Calculated properties

LiAl2PN4 in I-42m was studied in DFT (r2SCAN), where its r²SCAN energy gap without spin-orbit interaction equals 3.67 eV.
Within DFT (r2SCAN), elpasolite Cs2KAlF6 is found to have a r²SCAN energy gap without spin-orbit interaction of 7.97 eV.
Within DFT (r2SCAN), Sn2OBrF in Cmme is found to have a r²SCAN energy gap without spin-orbit interaction of 1.97 eV.
TiP4O12 in C2/c was studied in DFT (r2SCAN), where its r²SCAN energy gap without spin-orbit interaction equals 2.93 eV.
Within DFT (r2SCAN), Cs3InSb2 in Ibam is found to have a r²SCAN energy gap without spin-orbit interaction of 1.01 eV.
ordered Sr0.5Ca0.5Se in R-3m was studied in DFT (r2SCAN), where its r²SCAN energy gap without spin-orbit interaction equals 2.54 eV.
Within DFT (r2SCAN), HfSnF6 in Fm-3m is found to have a r²SCAN energy gap without spin-orbit interaction of 4.93 eV.
Sr2P2Se6 in R-3 was studied in DFT (r2SCAN), where its r²SCAN energy gap without spin-orbit interaction equals 2.47 eV.